First-principles data

Calculations on the reaction of HCl with AlCl₂(AsH₂)(H₂O) in water to give AsH₃ and AlCl₃(H₂O) (pure water as a continuum only, non-dissociated solutes at 1 mol/L) with ωB97M-V/SMD//B3LYP-D4 (remark: checked against only a few measurements) yield a Gibbs energy of reaction at 25 °C of -107.4 kJ/mol and an electronic energy of reaction of -105.9 kJ/mol.